| Crystal | Symmetry | Functional | Result |
|---|---|---|---|
| hexagonal Au2ScMgSi2 | #187 | MACE-MPA-0 (machine-learned potential) | c44 34.66 GPa; Poisson's ratio (Voigt–Reuss–Hill average) 0.320; polycrystalline P-wave velocity 4.203 km s⁻¹; polycrystalline transverse sound velocity 2.162 km s⁻¹; Debye temperature derived from elastic moduli 276.6 K |
| tetragonal GaRu2YSi | #107 | MACE-MPA-0 (machine-learned potential) | c44 41.93 GPa; Poisson's ratio (Voigt–Reuss–Hill average) 0.296; polycrystalline P-wave velocity 4.950 km s⁻¹; polycrystalline transverse sound velocity 2.662 km s⁻¹; Debye temperature derived from elastic moduli 339.5 K |
| tetragonal Sn3In | #139 | MACE-MPA-0 (machine-learned potential) | c44 12.60 GPa; Poisson's ratio (Voigt–Reuss–Hill average) 0.428 |
| tetragonal ordered YSc0.5In0.5N2 | #99 | PET-MAD-S 1.6 (machine-learned potential) | c44 119.7 GPa; Poisson's ratio (Voigt–Reuss–Hill average) 0.213; polycrystalline P-wave velocity 7.241 km s⁻¹; polycrystalline transverse sound velocity 4.373 km s⁻¹; Debye temperature derived from elastic moduli 605.5 K |
| cubic Co4RhHf | #216 | GGA-PBEsol | c44 96.63 GPa; maximum local spin moment 1.512 Bohr magnetons; Poisson's ratio (Voigt–Reuss–Hill average) 0.321; polycrystalline P-wave velocity 5.498 km s⁻¹; polycrystalline transverse sound velocity 2.825 km s⁻¹; Debye temperature derived from elastic moduli 406.9 K |
| V3Mo3Au2 | R32 | PET-OMat-S (machine-learned potential) | c44 87.75 GPa; Poisson's ratio (Voigt–Reuss–Hill average) 0.363; polycrystalline P-wave velocity 5.126 km s⁻¹; polycrystalline transverse sound velocity 2.376 km s⁻¹; Debye temperature derived from elastic moduli 321.3 K |
| trigonal CuIrLaCa | #156 | PET-OMat-S (machine-learned potential) | c44 22.51 GPa; Poisson's ratio (Voigt–Reuss–Hill average) 0.333; polycrystalline P-wave velocity 3.561 km s⁻¹; polycrystalline transverse sound velocity 1.780 km s⁻¹; Debye temperature derived from elastic moduli 204.1 K |
| Rb3K2AgSb2 | R-3m | revPBE0 | c44 3.57 GPa; Poisson's ratio (Voigt–Reuss–Hill average) 0.292; polycrystalline P-wave velocity 2.569 km s⁻¹; polycrystalline transverse sound velocity 1.392 km s⁻¹; Debye temperature derived from elastic moduli 133.5 K |
| tetragonal Mn2NbZr | #123 | PET-OMat-S (machine-learned potential) | c44 41.40 GPa; Poisson's ratio (Voigt–Reuss–Hill average) 0.334; polycrystalline P-wave velocity 5.559 km s⁻¹; polycrystalline transverse sound velocity 2.774 km s⁻¹; Debye temperature derived from elastic moduli 373.8 K |
| cubic In2PdLi | #225 | GGA-PBEsol | c44 59.00 GPa; Poisson's ratio (Voigt–Reuss–Hill average) 0.327; polycrystalline P-wave velocity 3.908 km s⁻¹; polycrystalline transverse sound velocity 1.979 km s⁻¹; Debye temperature derived from elastic moduli 255.5 K |
| tetragonal Ni2PdSc3 | #123 | MACE-MPA-0 (machine-learned potential) | c44 40.88 GPa; Poisson's ratio (Voigt–Reuss–Hill average) 0.325; polycrystalline P-wave velocity 5.247 km s⁻¹; polycrystalline transverse sound velocity 2.674 km s⁻¹; Debye temperature derived from elastic moduli 349.2 K |
| Ti5Fe | P4/mmm | PET-OMat-S (machine-learned potential) | c44 54.72 GPa; Poisson's ratio (Voigt–Reuss–Hill average) 0.318; polycrystalline P-wave velocity 5.936 km s⁻¹; polycrystalline transverse sound velocity 3.064 km s⁻¹; Debye temperature derived from elastic moduli 407.4 K |
| tetragonal B4CO4 | #82 | SevenNet-l3i5+D3(BJ) (machine-learned potential) | c44 260.8 GPa; Poisson's ratio (Voigt–Reuss–Hill average) 0.183; polycrystalline P-wave velocity 12.46 km s⁻¹; polycrystalline transverse sound velocity 7.761 km s⁻¹; Debye temperature derived from elastic moduli 1359 K |
| tetragonal Sr2SeF2 | #139 | PET-MAD-S 1.6 (machine-learned potential) | c44 19.41 GPa; Poisson's ratio (Voigt–Reuss–Hill average) 0.267; polycrystalline P-wave velocity 4.473 km s⁻¹; polycrystalline transverse sound velocity 2.522 km s⁻¹; Debye temperature derived from elastic moduli 303.9 K |
| tetragonal TaNa2CsS4 | #121 | Hartree-Fock | c44 8.87 GPa; Poisson's ratio (Voigt–Reuss–Hill average) 0.285; polycrystalline P-wave velocity 3.154 km s⁻¹; polycrystalline transverse sound velocity 1.730 km s⁻¹; Debye temperature derived from elastic moduli 178.9 K |
| tetragonal PtMoW2 | #123 | PET-MAD-S 1.6 (machine-learned potential) | c44 116.6 GPa; Poisson's ratio (Voigt–Reuss–Hill average) 0.348; polycrystalline P-wave velocity 4.649 km s⁻¹; polycrystalline transverse sound velocity 2.246 km s⁻¹; Debye temperature derived from elastic moduli 301.2 K |
| tetragonal NiPt2Ta | #139 | SevenNet-l3i5 (machine-learned potential) | c44 67.55 GPa; Poisson's ratio (Voigt–Reuss–Hill average) 0.389; polycrystalline P-wave velocity 4.074 km s⁻¹; polycrystalline transverse sound velocity 1.737 km s⁻¹; Debye temperature derived from elastic moduli 236.9 K |
| hexagonal AcCsS2 | #194 | SevenNet-l3i5+D3(BJ) (machine-learned potential) | c44 18.66 GPa; polycrystalline transverse sound velocity 1.840 km s⁻¹; Debye temperature derived from elastic moduli 189.1 K |
| trigonal Pt2Cu3Ag | #156 | EAM (force field) | c44 38.35 GPa; Poisson's ratio (Voigt–Reuss–Hill average) 0.358; polycrystalline P-wave velocity 3.808 km s⁻¹; polycrystalline transverse sound velocity 1.792 km s⁻¹; Debye temperature derived from elastic moduli 252.4 K |
| tetragonal GaIr2Ca2Si | #99 | PET-MAD-S 1.6 (machine-learned potential) | c44 38.56 GPa; Poisson's ratio (Voigt–Reuss–Hill average) 0.181; polycrystalline P-wave velocity 4.027 km s⁻¹; polycrystalline transverse sound velocity 2.513 km s⁻¹; Debye temperature derived from elastic moduli 300.8 K |
| cubic lead hexafluorozirconate | #225 | GGA-PBEsol | c44 4.85 GPa; Poisson's ratio (Voigt–Reuss–Hill average) 0.354 |
| tetragonal Ag4Mg2Ca | #139 | PET-OMAD-S (machine-learned potential) | c44 18.83 GPa; Poisson's ratio (Voigt–Reuss–Hill average) 0.320; polycrystalline P-wave velocity 3.858 km s⁻¹; polycrystalline transverse sound velocity 1.985 km s⁻¹; Debye temperature derived from elastic moduli 244.9 K |
| tetragonal SnSc2ZnN4 | #82 | MACE-MPA-0 (machine-learned potential) | c44 57.57 GPa; Poisson's ratio (Voigt–Reuss–Hill average) 0.350; polycrystalline P-wave velocity 6.143 km s⁻¹; polycrystalline transverse sound velocity 2.948 km s⁻¹; Debye temperature derived from elastic moduli 406.5 K |
| TiTaNbAl | F-43m | GGA-PBEsol | c44 67.61 GPa; Poisson's ratio (Voigt–Reuss–Hill average) 0.363; polycrystalline P-wave velocity 5.120 km s⁻¹; polycrystalline transverse sound velocity 2.371 km s⁻¹; Debye temperature derived from elastic moduli 311.0 K |